Within r2SCAN+rVV10, GaInSbSe in P-3m1 (orbitals: Ga In Sb Se) is found to have a share of Sb p at the top of a free layer's filled states of 79 %, a share of Se s at the top of a free layer's filled states of 0.00 %, a share of Se p at the top of a free layer's filled states of 1 %, a share of Ga s at the bottom of a free layer's empty states of 6 %, a share of Ga p at the bottom of a free layer's empty states of 0.00 % and a share of In s at the bottom of a free layer's empty states of 40 %.

The (201) surface of Y2Cr2C3 in C2/m was studied in DFT (r2SCAN), where its surface energy equals 1.54 J/m².

Within DFT (r2SCAN), Sr4CoPd3 in Amm2 is found to have a largest atomic moment of 1.91 μB, a magnetisation of 0.10 T, a size of the spin polarisation at Fermi level of 11 % and a lead of parallel spins over the best other order of 16 meV per magnetic atom.

Within DFT (r2SCAN), NbCa3O5 in P-1 is found to have a density of 3.89 g/cm³, an energy above competing phases of 134 meV/atom and a cohesive energy of 6.03 eV/atom.